Calculated properties

Task: estimate the DFT-r2SCAN result for Cr2 Li2 Se5 Sr1 (P6$_3$/mmc).
Answer: density 4.47 g/cm³, energy above competing phases 188 meV/atom, cohesive energy 3.64 eV/atom and states at Fermi level 0.21 per eV per atom

Q: What does r2SCAN+U+rVV10 give for O2 Sn1 Ti1 (P2$_1$/m)?
A: The density is 5.42 g/cm³, the energy above competing phases is 86 meV/atom and the states at Fermi level is 0.18 per eV per atom.

Task: estimate the DFT-r2SCAN result for In2 O8 Ru1 Sb1 (P2/c).
Answer: density 6.77 g/cm³, energy above competing phases 3 meV/atom and cohesive energy 4.58 eV/atom

Q: What does r2SCAN+rVV10 give for Ir1 Se5 W1 (P2$_1$)?
A: The density is 8.61 g/cm³, the energy above competing phases is 54 meV/atom, the cohesive energy is 4.62 eV/atom and the states at Fermi level is 0.16 per eV per atom.

Q: What does r2SCAN+rVV10 give for Pt1 Se4 Y2 (C2/m)?
A: The density is 6.90 g/cm³, the energy above competing phases is 90 meV/atom and the cohesive energy is 5.24 eV/atom.

Q: What does r2SCAN+rVV10 give for As5 Cu1 Sn3 (P1)?
A: The density is 5.70 g/cm³, the energy above competing phases is 31 meV/atom, the cohesive energy is 3.37 eV/atom and the states at Fermi level is 0.01 per eV per atom.

Task: estimate the r2SCAN+rVV10 result for orthorhombic InS (Pnnm).
Answer: density 5.15 g/cm³ and cohesive energy 3.57 eV/atom
When it is measured, the density is 5.2 g/cm³ (orthorhombic, 298 K).

Task: estimate the DFT-r2SCAN result for O1 Si1 (C2).
Answer: density 2.43 g/cm³, energy above competing phases 51 meV/atom and cohesive energy 5.97 eV/atom
In experiments on O1 Si1 (phase not stated), the density is 2.13 g/cm³.